Simulation summary

According to CCSD(T)//PBE0-D3(BJ), the gas-phase reaction La(OiPr)3 + H2O → La(OH)(OiPr)2 + iPrOH (remark: not checked against measurements) has an enthalpy of reaction at 298 K of 11.8 kJ mol⁻¹.
At the r²SCAN level, a Zn atom (bonded to 5 O; 2.51 Å from the defect) at interstitial H (charge +1; as a hydroxyl; nearest metals Zn at 2.5 Å, Zn at 2.5 Å, In at 2.7 Å, Ga at 3.0 Å and Ga at 3.0 Å) in amorphous InGaZnO₄ cooled from the melt at 270 K/ps (remark: not checked against measurements; a learned potential made the glass; without the cell's charged background, about 0.2 eV higher per unit of positive charge; with the core hole its sign may differ) shows an initial-state ΔBE(Zn 1s) vs. the Zn mean in the defect-free film of 0.07 eV and an initial-state Zn 1s core-level binding energy shift relative to the same atom in the defect-free structure of 0.39 eV.
At the RPBE level, a Si dangling bond (backed by three Si, a model of the Pb1 centre) near the interface of SiO2 on Si(001) (0.6 Å into the Si from interface 2, total charge 0, reaction: Si-H + HCl → Si-Cl + H2) (remark: one path at one site in one model; not checked against measurements) shows an activation barrier in the forward direction of 0.90 eV, a reverse energy barrier of 1.58 eV and an EFS − EIS of -0.69 eV.
According to r²SCAN, an O atom (bonded to 2 Ga and 1 Zn; to 2 Ga and 2 Zn without the defect; 3.46 Å from the defect) at an O vacancy holding one H (charge -1; as H on metal; the missing O was bonded to 1 Ga and 3 Zn; nearest metals Zn at 1.5 Å, Zn at 1.6 Å, Zn at 1.8 Å, Zn at 2.0 Å and Zn at 3.3 Å) in amorphous Ga-Zn-O with Ga:Zn = 1:2 (remark: not checked against measurements; a learned potential made the glass; metals trap two of the electrons, and in HSE06 such forms are almost never as stable as charge +1; without the cell's charged background, about 0.2 eV higher per unit of positive charge; with the core hole its sign may differ) has an initial-state ΔBE(O 1s) vs. the O mean in the defect-free film of -0.04 eV and an initial-state O 1s core-level binding energy shift relative to the same atom in the defect-free structure of -0.06 eV.